First-principles data

tetragonal LiSbO2 in P4mm by rev-vdW-DF2 (remark: doubtful: the cell is unstable against strain in DFT) → C11 96.10 GPa, C12 111.0 GPa, C13 19.11 GPa, C33 14.64 GPa, C44 6.44 GPa